Computed values

At the DFT (PBEsol) level, anatase TiO₂ (I4₁/amd, #141) (remark: this method missed its lab check) shows a calculated band gap of 2.14 eV. When it is measured, the band gap is 3.2 eV (anatase). According to DFT (PBEsol), antipolar orthorhombic (Pbca) ZrO2 with Be on 3.12% of the cation sites and compensating vacancies on 1.56% of the O sites (stress-free, one quasi-random Zr31BeO63 cell) (remark: not checked against measurements) has a calculated band gap (counting any defect levels) of 3.72 eV. At the HSE06 on r2SCAN+rVV10 geometries level, polar orthorhombic (Pca21) ZrO2 with Te on 6.25% of the cation sites (stress-free, one quasi-random Zr30Te2O64 cell, uniform polarization reversal with the polar and spacer layers swapping roles) (remark: the band's highest image may be no saddle; another path to the same state is lower) shows a calculated band gap (at the transition state) of 4.26 eV. According to HSE06 hybrid DFT, In+Ta co-substituted ZrO₂ with the tetragonal P42/nmc structure (cation-site fractions: 3.12% In, 3.12% Ta) (fully relaxed, single Zr₃₀InTaO₆₄ SQS) (remark: not checked against measurements) has a calculated band gap (counting any defect levels) of 5.63 eV. At the HSE06 on r2SCAN+rVV10 geometries level, Sr-site co-substituted SrTiO₃ perovskite (1 La + 1 Na, 4-f.u. cell) (most stable of the configurations tested, unstressed, P1 space group) (remark: not checked against measurements; its symmetry isn't settled) shows a calculated band gap of 3.66 eV. According to r2SCAN+rVV10, the polar Pca2₁ phase of HfO₂ with 6.25 cat.% La and compensating vacancies on 1.56% of O sites ((001) film, in-plane biaxial strain +3%, a single quasi-random Hf₃₀La₂O₆₃ configuration) (remark: not checked against measurements) has a calculated band gap (counting any defect levels) of 3.94 eV. At the r2SCAN+rVV10 level, (La, Al) co-substituted perovskite SrTiO₃ (1 La on Sr sites and 1 Al on Ti sites per 4 formula units) (most stable configuration found, (110)-oriented film, +2% in-plane biaxial strain, P1 symmetry) (remark: not checked against measurements; for one orientation of the dopants) shows a calculated band gap of 2.37 eV. At the DD-PBE0 on r2SCAN+rVV10 geometries level, Ba-doped SrTiO₃ perovskite (3 Ba replacing Sr per 4 f.u.) (lowest arrangement found, (001) film clamped to the lattice of SrRuO3, space group P4mm) (remark: not checked against measurements; for one orientation of the dopants) shows a calculated band gap of 3.35 eV. At the HSE06 on r2SCAN+rVV10 geometries level, a (001) superlattice of perovskite SrTiO3 and BaTiO3 (1 and 3 cation planes in turn, stress-free, space group Cm) (remark: not checked against measurements) shows a calculated band gap of 3.71 eV. At the r2SCAN meta-GGA level, polar orthorhombic (Pca2_1) HfO₂, La on 6.25% of cation sites, Y on 6.25% of cation sites, compensating O vacancies on 3.12% of O sites (fully relaxed, single Hf₂₈La₂Y₂O₆₂ SQS) (remark: not checked against measurements) shows a calculated band gap (counting any defect levels) of 4.34 eV. According to rev-vdW-DF2 with spin-orbit coupling, the AbA-CaC-AbA-BaB stacking polytype of 4-layer WS₂ (bottom-up stacking notation, uppercase anions) (remark: not checked against measurements) has a calculated band gap of 1.00 eV. According to HSE06 on r2SCAN+rVV10 geometries, polar orthorhombic Hf₀.₅Zr₀.₅O₂ with both Ge substitution (3.12% of cation sites) and uncompensated O-site vacancies (3.12% of O sites) (stress-free, single Zr₁₆Hf₁₅GeO₆₂ special quasirandom structure, collective polarization reversal through the nonpolar tetragonal intermediate) has a calculated band gap (at the transition state) of 2.38 eV. At the r2SCAN meta-GGA level, the polar Pca2₁ phase of ZrO₂ with 3.12 cat.% Ba and compensating vacancies on 1.56% of O sites (film constrained in plane to the (111) net of the polar phase, biaxially strained by +1%, own lowest-energy orientation, alloy modeled by one Zr₃₁BaO₆₃ SQS) (remark: not checked against measurements) shows a calculated band gap (counting any defect levels) of 4.22 eV. According to HSE06 on r2SCAN+rVV10 geometries, polar orthorhombic (Pca21) HfO2 with Cd on 6.25% of the cation sites and compensating vacancies on 3.12% of the O sites (stress-free, one quasi-random Hf30Cd2O62 cell, uniform polarization reversal through the tetragonal structure) (remark: the tetragonal structure is distorted) has a calculated band gap (at the transition state) of 5.11 eV. According to DFT-LDA, the orthorhombic antipolar polymorph of HfO₂ with Pbca symmetry (on a (111) polar-phase template at 0% epitaxial strain, each phase in its own minimum-energy orientation) (remark: not checked against measurements) has a calculated band gap of 4.28 eV. At the HSE06 on r2SCAN+rVV10 geometries level, rock salt GaN with Y on 33.3% of the cation sites (stress-free, one quasi-random Ga32Y16N48 cell) (remark: this method missed its lab check) shows a calculated band gap (counting any defect levels) of 2.50 eV. According to HSE06 on r2SCAN+rVV10 geometries, the tetragonal (P42/nmc) phase of ZrO₂ doped with Al on 6.25% of cation sites, with 1.56% of the O sites vacant for charge compensation (film constrained in plane to the (111) net of the polar phase, biaxially strained by -3%, own lowest-energy orientation, alloy modeled by one Zr₃₀Al₂O₆₃ SQS) (remark: not checked against measurements) has a calculated band gap (counting any defect levels) of 5.40 eV. According to HSE06 hybrid DFT, wurtzite Al₀.₆₇Sc₀.₃₃N doped with 33.3% Ga on the cation sites (fully relaxed, single Sc₁₆Al₁₆Ga₁₆N₄₈ SQS) (remark: this method missed its lab check) has a calculated band gap (counting any defect levels) of 4.33 eV. According to DFT-LDA, wurtzite-structure AlN containing 25 at.% calcium and 25 at.% titanium relative to total cations (fully relaxed, single Al₂₄Ca₁₂Ti₁₂N₄₈ SQS) (remark: the same calculation in HSE06 missed its lab check) has a calculated band gap (counting any defect levels) of 1.36 eV. At the r2SCAN+rVV10 level, w-BN with a 180° domain wall on (101̄0) (zigzag IDB*, -2% biaxial strain in the c-plane) (remark: not checked against measurements; small changes of the gap are unreliable) shows a calculated band gap (of a single domain, on the supercell's k-mesh) of 5.71 eV, a calculated band gap (with the walls, on the supercell's k-mesh) of 5.66 eV, a valence band edge relative to a single domain's of 0.00 eV and a conduction band edge relative to a single domain's of -0.05 eV. According to HSE06 on r2SCAN+rVV10 geometries, antipolar o-Hf₀.₅Zr₀.₅O₂ (Pbca) with 3.12% Ca cation substitution compensated by 1.56% vacancies on the O sublattice (film constrained in plane to the (111) net of the polar phase, biaxially strained by -3%, own lowest-energy orientation, alloy modeled by one Zr₁₆Hf₁₅CaO₆₃ SQS) (remark: not checked against measurements) has a calculated band gap (counting any defect levels) of 5.49 eV. At the DFT (PBEsol) level, anatase TiO2 with 2 Sc for Ti and 1 O vacancy in 8 formula units (lowest arrangement found, stress-free, space group P1) (remark: not checked against measurements; the anatase cell is probably only metastable; the anatase cell is partly reconstructed) shows a calculated band gap of 2.89 eV. At the DD-PBE0 on r2SCAN+rVV10 geometries level, barium- and fluorine-doped TiO₂ anatase (1 Ba in place of titanium and 2 F in place of oxygen in 16 formula units) (lowest in energy of the arrangements tried, relaxed to σ_ij = 0, P4̄m2 space group) (remark: not checked against measurements) shows a calculated band gap of 3.58 eV. According to HSE06 on r2SCAN+rVV10 geometries, B1-phase Ga₀.₇₅Sc₀.₂₅N with B occupying 2.08% of cation sites (fully relaxed, single Ga₃₅Sc₁₂BN₄₈ SQS) (remark: this method missed its lab check) has a calculated band gap (counting any defect levels) of 2.81 eV. According to rev-vdW-DF2 with spin-orbit coupling, monolayer H-MoSTe (Te–Mo–S, Te side down) stacked on monolayer MoSe₂ in the AbA CbC configuration (atomic planes listed from the bottom, A/B/C for anions, layers strained to share one in-plane unit cell) (remark: not checked against measurements) has a calculated band gap of 0.74 eV. At the HSE06 on r2SCAN+rVV10 geometries level, polar orthorhombic (Pca2_1) ZrO₂, La on 6.25% of cation sites, Ce on 3.12% of cation sites, compensating O vacancies on 1.56% of O sites (σ = 0, Zr₂₉La₂CeO₆₃ SQS (one configuration), homogeneous P reversal through Pbcm, O anions traversing the metal planes) shows a calculated band gap (at the transition state) of 3.71 eV. At the HSE06 on r2SCAN+rVV10 geometries level, 4H hexagonal BaZrO3 (stress-free, space group P31c) (remark: not checked against measurements; the 4H hexagonal cell's phonons weren't tested) shows a calculated band gap of 4.79 eV. According to r2SCAN meta-GGA, monoclinic HfO₂, space group P21/c, doped with erbium (6.25% of cation sites) and containing 1.56% compensating oxygen vacancies (film constrained in plane to the (001) net of the polar phase, biaxially strained by -2%, own lowest-energy orientation, alloy modeled by one Hf₃₀Er₂O₆₃ SQS) (remark: not checked against measurements; 4f levels left out) has a calculated band gap (counting any defect levels) of 4.26 eV. At the DD-PBE0 on r2SCAN+rVV10 geometries level, perovskite CaTiO₃ with 2 substitutional N_O and 1 V_O in 8 formula units (most stable of the configurations tested, unstressed, P1 space group) (remark: not checked against measurements) shows a calculated band gap of 3.08 eV. According to DFT (PBEsol), layered hexagonal GaN alloyed with B (4.17% of the cation sublattice), flat layers imposed (in-plane lattice fixed to that of wurtzite (0001) at 0% biaxial strain, one Ga₄₆B₂N₄₈ special quasirandom structure) (remark: the same calculation in HSE06 missed its lab check) has a calculated band gap (counting any defect levels) of 2.08 eV. At the HSE06 on r2SCAN+rVV10 geometries level, the polar Pca2₁ phase of ZrO₂ with 3.12 cat.% Ca and compensating vacancies on 1.56% of O sites ((111) film, +3% biaxial strain, Zr₃₁CaO₆₃ SQS cell, homogeneous polarization switching via Pbcm with O crossing the cation planes) shows a calculated band gap (at the transition state) of 4.94 eV. According to HSE06 on r2SCAN+rVV10 geometries, wurtzite GaN with La on 33.3% of the cation sites ((0001) film at -2% biaxial strain, one quasi-random Ga32La16N48 cell) (remark: this method missed its lab check) has a calculated band gap (counting any defect levels) of 2.35 eV.